Calculations on W2IrNiCu2Al2 (P-4m2) with PET-OMat-S (machine-learned potential) (remark: doubtful: it relaxed to a cell whose proportions differ from the given one's by over 8%) yield a heat of formation of 0.0 eV atom⁻¹. With GGA-PBEsol, we obtain for Mg6In2O (P4/mmm) a heat of formation of -0.6 eV atom⁻¹. Calculations on Fr2Cs3NaH6 (Cm) with PET-MAD-S 1.6+D3(BJ) (machine-learned potential) yield a heat of formation of -0.2 eV atom⁻¹. Calculations on CaTaNO2 (P4mm) with SCAN yield a heat of formation of -2.6 eV atom⁻¹. Calculations on Na2SrSbH (P4/mmm) with r²SCAN yield a heat of formation of -0.7 eV atom⁻¹. Calculations on Zn2GaBiO6 (R3) with HSE yield a heat of formation of -1.3 eV atom⁻¹. With HSE, we obtain for vanadium phosphide (P-6m2) (remark: doubtful: it includes the strain energy of another functional's geometry) a heat of formation of -0.9 eV atom⁻¹. Measurements on VP (P63/mmc) find a formation enthalpy of -255.2 kJ/mol, or -1.322 eV/atom (298 K, relative to red phosphorus). Calculations on Cu2GaIn3 (P-4m2) with MACE-MPA-0 (machine-learned potential) yield a heat of formation of 0.0 eV atom⁻¹. With PET-OMat-S (machine-learned potential), we obtain for Ba2AuSb (Amm2) a heat of formation of -0.9 eV atom⁻¹. With PET-OMAD-S (machine-learned potential), we obtain for In2GaAlP4 (P-4m2) a heat of formation of -0.3 eV atom⁻¹. Calculations on Zr2Si2TeSe (P4mm) with LDA (remark: doubtful: it includes the strain energy of another functional's geometry) yield a heat of formation of -1.0 eV atom⁻¹. With GGA-PBEsol, we obtain for TaMo3 (P2/m) a heat of formation of -0.1 eV atom⁻¹. Calculations on CsCaLaCl6 (P312) with PET-MAD-S 1.6 (machine-learned potential) yield a heat of formation of -2.7 eV atom⁻¹. Calculations on LaCuGa (C2/m) with r²SCAN yield a heat of formation of -0.5 eV atom⁻¹. With rSCAN, we obtain for LiNbPtHg (F-43m) a heat of formation of -0.3 eV atom⁻¹. Calculations on chalcopyrite silver gallium selenide with MACE-MPA-0+D3(BJ) (machine-learned potential) yield a heat of formation of -0.4 eV atom⁻¹. In experiments on it, the formation enthalpy is -239.4 kJ/mol (298 K, EMF). With GGA-PBEsol, we obtain for TaTiC2 (Pmmn) a heat of formation of -0.9 eV atom⁻¹. With GGA-PBEsol, we obtain for Cu2Ag2SnSb (P4mm) a heat of formation of 0.0 eV atom⁻¹. With r²SCAN, we obtain for AgCu3 (Pmmm) a heat of formation of 0.1 eV atom⁻¹. With AM05, we obtain for Ta2Nb3Mn (R-3m) (remark: doubtful: it includes the strain energy of another functional's geometry) a heat of formation of 0.0 eV atom⁻¹. With rMS-RPBEl, we obtain for CsKTa2O6 (Fm-3m) a heat of formation of -2.3 eV atom⁻¹. With GGA-PBEsol, we obtain for HfTa2Nb3C6 (P4mm) a heat of formation of -0.7 eV atom⁻¹. Calculations on Cu2HgSnS2Te2 (Fmm2) with WC (remark: doubtful: it includes the strain energy of another functional's geometry) yield a heat of formation of -0.2 eV atom⁻¹. With GGA-PBEsol, we obtain for NiAu (P4/nmm) a heat of formation of 0.1 eV atom⁻¹.